Mg4Pt2Ag [R-3m], neutral Ag vacancy, 28-atom cell, from the pure elements
functional: DFT (PBEsol)
ΔEf: 0.80 eV

Sr2PdZn5 [P2_1/m]
functional: optPBE-vdW
density of states within about 0.4 eV of the Fermi energy: 0.477 states/eV per atom

Sc2TeS(11-20) [P6_3/mmc], 3.8 Å film
functional: r2SCAN meta-GGA
average distance from each atom to its closest neighbor: 2.586 Å
z_max − z_min of the slab's atomic positions: 3.274 Å
shortest nearest-neighbor distance: 2.492 Å

Cd3ZnS3Se [Amm2], neutral interstitial Cd, 32-atom cell
functional: HSE06 hybrid DFT
maximum host-atom displacement Δr_max: 1.607 Å

Nb8W2Mo [C2/m]
functional: MACE-MPA-0 (machine-learned potential)
bulk modulus: 214 GPa

CaSn3Se4 [Cmmm], neutral antisite Sn on the Se sublattice (next to 1 Ca and 5 Sn), 32-atom cell, from the pure elements
functional: HSE06 hybrid DFT
remark: doubtful: it includes the strain energy of another functional's geometry
ΔEf: 2.72 eV

Zn2OSe [I-42d], S incorporated on the Se sublattice, 1 in 8
functional: r2SCAN meta-GGA
substitutional energy: -0.37 eV

LaBiO3(10-11) [R-3], 10.2 Å film
functional: r2SCAN meta-GGA
VBM depth below vacuum: 5.75 eV

Y5CS5 [C2/m]
functional: SevenNet-0 (machine-learned potential)
bulk modulus: 76 GPa

Y3Rh2Sn, (101) surface slab, about 10 Å thick (on the ordered crystal's own axes), with Ir for the outermost Rh
functional: DFT (PBEsol)
density of states within about 0.2 eV of the Fermi energy: 0.658 states/eV per atom

LuCuAs2 [P4/nmm], Au substituting for Cu, 1 in 8
functional: r2SCAN+rVV10
remark: doubtful: it includes the strain energy of another functional's geometry
substitutional energy: 0.60 eV

SrScPd2Al [I-4m2], Pb incorporated on the Al sublattice, 1 in 5
functional: MVS
density of states within about 0.4 eV of the Fermi energy: 0.683 states/eV per atom

Sr3B2O6 [R-3c], Ga incorporated on the B sublattice, 1 in 8
functional: PET-OMat-S (machine-learned potential)
substitutional energy: 3.26 eV

Nb2RhCo(110) [P4/mmm], 4.0 Å film
functional: HSE06 hybrid DFT
calculated energy gap: 0.00 eV

Pt6Ni5Al [C2/m], Ir incorporated on the Pt sublattice (next to 1 Al, 7 Ni and 4 Pt), 16.7% Ir
functional: r2SCAN meta-GGA
density of states within about 0.4 eV of the Fermi energy: 0.931 states/eV per atom
spin polarization near the Fermi level: -45.72 %
net spin magnetization integrated over the cell: 6.182 μB
highest spin magnetic moment among all atomic sites: 0.969 μB

SnGeSi14 [I-4m2]
functional: SG4
calculated HOMO-LUMO gap: 0.032 eV

V2Ir9Cu [P4/mmm], neutral Ir vacancy (site 4 of 4), 48-atom cell
functional: r2SCAN meta-GGA
mean outward relaxation of the nearest neighbours around the defect: -0.030 Å
maximum host-atom displacement Δr_max: 0.067 Å

NaLaNiWO6 [P2_1/m], neutral vacancy on the O sublattice (site 2 of 4), 40-atom cell, from the pure elements
functional: DFT (PBEsol)
ΔEf: 3.91 eV

Nb3Au2 [I4/mmm], Ag incorporated on the Au sublattice, 1 in 10
functional: r2SCAN meta-GGA
density of states within about 0.4 eV of the Fermi energy: 0.620 states/eV per atom

Ba4SbBiO [I4mm]
functional: HSE06 hybrid DFT
calculated Eg^dir: 1.173 eV

ZnBi2O6 [P-31m], (10-11) surface, 9.7 Å film
functional: HSE06 hybrid DFT
average distance from each atom to its closest neighbor: 2.048 Å
z_max − z_min of the slab's atomic positions: 9.102 Å
shortest nearest-neighbor distance: 1.980 Å

Ca5Mg(11-20) [P-6m2], 3.8 Å film
functional: r2SCAN+D3(BJ)-ATM
density of states within about 0.2 eV of the Fermi energy: 1.301 states/eV per atom

Zr4AlC3 [P6_3/mmc], neutral vacancy on the C sublattice (site 1 of 2), 48-atom cell
functional: HSE06 hybrid DFT
density of states within about 0.4 eV of the Fermi energy: 0.235 states/eV per atom

Sr5S4Se(100) [C2/m], 12.3 Å film
functional: DFT (PBEsol)
calculated Eg^dir: 0.923 eV